Calculated properties

| formula | symmetry | system | method | remark | result |
|---|---|---|---|---|---|
| Ta5Au4C3(0001) surface | R-3m | - | DFT (r2SCAN) | on the first side of (0001), next to Au | dissociative adsorption barrier of gas-phase H2O (r2SCAN) 1.29 eV; activation barrier E_a for H2O(ads) dissociation calculated with the r2SCAN functional 1.58 eV; H2O dissociation TS energy (r2SCAN) 1.29 eV; final-state energy for H2O dissociation onto adjacent sites (r2SCAN) 0.78 eV |
| ScIn(BO3)2 | R-3 | - | DFT (r2SCAN) | - | calculated E_g (direct) 5.14 eV; calculated fundamental gap including spin–orbit effects 4.83 eV |
| Ba3Ge2Si2Te | P21/m | - | r2SCAN+rVV10 | - | mass density 4.52 g/cm³; decomposition energy ΔE_d (compound minus competing phases) 37 meV per atom; atomisation energy per atom 4.28 eV/atom |
| Ba2FeS4 | P21/m | neutral S vacancy | r2SCAN+rVV10 | - | net magnetic moment of the vacancy supercell relative to the pristine supercell 0.72 μ_B |
| germanium ditelluride (GeTe2) | P21/c | - | r2SCAN+D4 | - | modulus of rigidity (G) 8 GPa; E-modulus 20 GPa |
| ScHfFe4 | P63mc | - | DFT (r2SCAN) | - | K_0 142 GPa |
| LiCu3TiS4 | P-43m | - | hybrid DFT (HSE06) | - | volume 18.7 Å³/atom |
| Zr3Fe5Al | C2/m | - | DFT (r2SCAN) | - | maximum local magnetic moment 2.57 μ_B; magnetisation μ_0M 0.66 T; magnitude of the spin polarization at the Fermi level 11 %; lowest energy among non-FM spin configurations, referenced to FM 31 meV per magnetic atom |
| dinitrogen tetraoxide (N2O4) | P21/c | - | r2SCAN+rVV10 | - | formation energy from the elements -0.23 eV/atom |
| Sc15VRu8OsPt7(21-31) surface | R3m | - | DFT (r2SCAN) | - | surface formation energy 2.05 J/m² |
| Na3LiMg2Zn2F12 | I41/acd | - | DFT (r2SCAN) | - | volume 12.2 Å³/atom |
| Mg3HfO2(BO3)2 | P21/c | - | r2SCAN+rVV10 | - | magnetization M 0.00 μB per atom |
| Nb7In2C6 | R-3m | - | DFT (r2SCAN) | - | calculated band gap 0.00 eV |
| CsBiWO6 | Imma | - | r2SCAN+U | - | mass density 7.00 g/cm³; decomposition energy ΔE_d (compound minus competing phases) 18 meV per atom |
| Mg23GeN16 | P1 | - | r2SCANh | - | volume 12.2 Å³/atom |
| yttrium vanadate (YVO4) | I41/amd | (100) surface | DFT (r2SCAN) | - | ionization potential (IP) 7.57 eV |